Simulation summary

Mo(NH)(CO)2* → MoN(CO)2* + H* on the Mo/N-terminated β-Mo2N(001) surface was studied in rev-vdW-DF2, where its breaking N-H bond distance at the TS equals 1.39 Å, its imaginary frequency of the transition state (magnitude, rigid slab) equals 1238 cm^-1, its Q_ads^TS (Bader, net) equals -1.54 e and its change in forward activation energy on including zero-point energy equals -0.19 eV. Within rev-vdW-DF2, acac* + N2H4* → Hacac* + NH2NH* on Ru(10-15) (Hacac: acetylacetone (enol), acac: acetylacetonate) is found to have a breaking N-H bond distance at the TS of 1.36 Å, an O···H distance in the TS geometry (bond making) of 1.18 Å, an imaginary frequency of the transition state (magnitude, rigid slab) of 791 cm^-1, a Q_ads^TS (Bader, net) of -0.55 e and a change in forward activation energy on including zero-point energy of -0.11 eV. Within rev-vdW-DF2, *CNH → *CN + *H over Cu(111) is found to have a breaking N-H bond distance at the TS of 1.38 Å, an imaginary frequency of the transition state (magnitude, rigid slab) of 1252 cm^-1, a Q_ads^TS (Bader, net) of -0.51 e and a change in forward activation energy on including zero-point energy of -0.16 eV. Within rev-vdW-DF2, *NH2NH → *NHNH + *H over Mo(110) is found to have a breaking N-H bond distance at the TS of 1.45 Å, an imaginary frequency of the transition state (magnitude, rigid slab) of 1213 cm^-1, a Q_ads^TS (Bader, net) of -0.83 e and a change in forward activation energy on including zero-point energy of -0.23 eV. Within rev-vdW-DF2, the elementary step CH3C(CH2)NH* + * → CH3C(CH2)N* + H* on NiSi2(111) with Si termination is found to have a breaking N-H bond distance at the TS of 1.50 Å, an imaginary frequency of the transition state (magnitude, rigid slab) of 1389 cm^-1, a Q_ads^TS (Bader, net) of -1.29 e and a change in forward activation energy on including zero-point energy of -0.21 eV. Within rev-vdW-DF2, Ta(NH3)Br* → Ta(NH2)Br* + H* on the N-terminated ε-TaN(10-11) surface is found to have a breaking N-H bond distance at the TS of 1.28 Å, an imaginary frequency of the transition state (magnitude, rigid slab) of 1291 cm^-1, a Q_ads^TS (Bader, net) of 0.80 e and a change in forward activation energy on including zero-point energy of -0.14 eV. Within rev-vdW-DF2, the reaction NH2* + O* → NH* + OH* on Si-terminated TaSi2(10-12) (remark: the barrier may be too low, as DFT didn't follow the whole path) is found to have a breaking N-H bond distance at the TS of 1.42 Å, a H···O distance in the TS geometry (bond making) of 1.13 Å, an imaginary frequency of the transition state (magnitude, rigid slab) of 503 cm^-1, a Q_ads^TS (Bader, net) of -2.09 e and a change in forward activation energy on including zero-point energy of -0.13 eV. Within rev-vdW-DF2, the reaction N2H4* → NH2NH* + H* on N/Ti-terminated TiN(100) is found to have a breaking N-H bond distance at the TS of 1.45 Å, an imaginary frequency of the transition state (magnitude, rigid slab) of 357 cm^-1, a Q_ads^TS (Bader, net) of -0.13 e and a change in forward activation energy on including zero-point energy of -0.15 eV. the reaction NH3* → NH2* + H* on Rh(111) precovered with 7.9 NH per nm² (1.01 nm² cell) was studied in rev-vdW-DF2 (remark: the layer rearranges into a higher form than its reference, and a lower one may exist), where its breaking N-H bond distance at the TS equals 1.63 Å, its imaginary frequency of the transition state (magnitude, rigid slab) equals 757 cm^-1, its Q_ads^TS (Bader, net) equals -0.22 e and its change in forward activation energy on including zero-point energy equals -0.20 eV. Within rev-vdW-DF2, the reaction HN(CH3)2* → N(CH3)2* + H* on Al-terminated RuAl(100) is found to have a breaking N-H bond distance at the TS of 1.48 Å, an imaginary frequency of the transition state (magnitude, rigid slab) of 1258 cm^-1, a Q_ads^TS (Bader, net) of -0.66 e and a change in forward activation energy on including zero-point energy of -0.26 eV. the elementary step CH3NH* + * → CH3N* + H* on CoSi2(111) with Si termination was studied in rev-vdW-DF2, where its breaking N-H bond distance at the TS equals 1.60 Å, its imaginary frequency of the transition state (magnitude, rigid slab) equals 954 cm^-1, its Q_ads^TS (Bader, net) equals -1.18 e and its change in forward activation energy on including zero-point energy equals -0.22 eV. Within rev-vdW-DF2, CCNH2(a) → CCNH(a) + H(a) on NiSi(111)-Ni/Si is found to have a breaking N-H bond distance at the TS of 1.61 Å, an imaginary frequency of the transition state (magnitude, rigid slab) of 670 cm^-1, a Q_ads^TS (Bader, net) of -2.21 e and a change in forward activation energy on including zero-point energy of -0.22 eV. the reaction CH2NH2* → CH2NH* + H* on Al-terminated θ-CuAl2(001) was studied in rev-vdW-DF2, where its breaking N-H bond distance at the TS equals 1.53 Å, its imaginary frequency of the transition state (magnitude, rigid slab) equals 1041 cm^-1, its Q_ads^TS (Bader, net) equals -1.63 e and its change in forward activation energy on including zero-point energy equals -0.22 eV. Within rev-vdW-DF2, the reaction NH* → H* + N* on Mo/Si-terminated tetragonal MoSi2(110) is found to have a breaking N-H bond distance at the TS of 1.44 Å, an imaginary frequency of the transition state (magnitude, rigid slab) of 1286 cm^-1, a Q_ads^TS (Bader, net) of -1.78 e and a change in forward activation energy on including zero-point energy of -0.17 eV. the reaction NH3* → NH2* + H* on Al/Ir-terminated IrAl(110) was studied in rev-vdW-DF2, where its breaking N-H bond distance at the TS equals 1.57 Å, its imaginary frequency of the transition state (magnitude, rigid slab) equals 800 cm^-1, its Q_ads^TS (Bader, net) equals -0.48 e and its change in forward activation energy on including zero-point energy equals -0.24 eV. the reaction CH2NH* → CH2N* + H* on Si-terminated ZrSi2(021) (axes c < a < b) was studied in rev-vdW-DF2, where its breaking N-H bond distance at the TS equals 1.35 Å, its imaginary frequency of the transition state (magnitude, rigid slab) equals 1320 cm^-1, its Q_ads^TS (Bader, net) equals -1.33 e and its change in forward activation energy on including zero-point energy equals -0.20 eV. Within rev-vdW-DF2, the reaction 2 NH2* → NH3* + NH* on Hf/N-terminated HfN(100) (remark: the program warned about an electronic state) is found to have a breaking N-H bond distance at the TS of 1.41 Å, a N···H distance in the TS geometry (bond making) of 1.25 Å, an imaginary frequency of the transition state (magnitude, rigid slab) of 1009 cm^-1, a Q_ads^TS (Bader, net) of -1.14 e and a change in forward activation energy on including zero-point energy of -0.16 eV.